DFT results

| Formula | Symmetry | Theory | Theoretical band gap [eV] |
|---|---|---|---|
| Ga2CrCl8 | C2/m | HSE06 | 3.49 |